First-principles data

According to ωB97M-V//ωB97X-D3(BJ), gaseous SeH(NHtBu) (name: (tert-butylamido)hydridoselenium) has a Se 4p share of the extra electron's orbital in the fragmented anion of 96 % and a root-mean-square radius of the extra electron's orbital in the fragmented anion of 1.6 Å.